Simulation summary

At the DFT-PBEsol level, Ru2Ge (space group Pnma) shows a ΔEf of -0.11 eV/atom. At the DFT (LDA) level, a 2D slab of HfTiSnS6 (space group R3) (layer number N = 1) (remark: doubtful: it includes the strain energy of another functional's geometry) shows a ΔEf of -1.08 eV/atom. According to DFT-PBEsol, Pb5STe4 (space group C2/m) has a ΔEf of -0.40 eV/atom. At the DFT-PBEsol level, SrTiO3 (space group P2_1/m) shows a ΔEf of -3.21 eV/atom. Experimentally, SrTiO3 (Pm-3m) has a formation enthalpy of -398.9 kcal/mol. According to rev-vdW-DF2, Mg3Ag4Al (space group I4/mmm) has a ΔEf of -0.23 eV/atom. At the DFT (LDA) level, Cs2MgBr2Cl2 (space group I4/mmm) shows a ΔEf of -2.12 eV/atom. At the RPA@r2SCAN level, Ni4Pd2InSn (space group Amm2) shows a ΔEf of -0.27 eV/atom. At the DFT-HSE06 level, Hf6CuZn5 (space group Immm) (remark: doubtful: it includes the strain energy of another functional's geometry) shows a ΔEf of -0.16 eV/atom. According to r2SCAN+D3(BJ), InAlTe3 (space group R3m) has a ΔEf of -0.38 eV/atom. According to DFT-HSE06, Ti3Ru (space group P4/mmm) (remark: doubtful: it includes the strain energy of another functional's geometry) has a ΔEf of -0.44 eV/atom. At the DFT-r2SCAN level, Ba2In2O5 (space group P4/mmm) shows a ΔEf of -2.27 eV/atom. According to r2SCAN+rVV10, Sr3CoC3P2N (space group Pm) has a ΔEf of -0.46 eV/atom. At the SevenNet-0 (machine-learned potential) level, Zr6AlO (space group R-3) shows a ΔEf of -0.70 eV/atom. At the DFT-PBEsol level, Mn3Co2 (space group C2/c) shows a ΔEf of -0.05 eV/atom. According to DFT-r2SCAN, Cd3Al2GaBi3Te3 (space group Cm) has a ΔEf of -0.28 eV/atom. According to vdW-DF2, Cr2Pd3Pt5 (space group Pm) (remark: not the ground state; doubtful: it includes the strain energy of another functional's geometry) has a ΔEf of -0.03 eV/atom.